Computed values

formula	space group	case	functional	remark	result
Zn2VSc	P4/mmm	[100], [001] shear strain component = +2.4%	DFT (LDA)	-	calculated band gap 0.00 eV
Li4Cu2Mn3F18	C2	-	PBE+U	-	net magnetization 0.33 μB/atom
MoWO6	Pmma	-	DFT-PBEsol	doubtful: the gap is so narrow that the bands may be inverted	hole effective mass m_h* harmonically averaged over directions 1.710 m_e
Ba2ZrTiO6	P4mm	-	DFT-PBE	-	volume per atom 14.2 Å^3/atom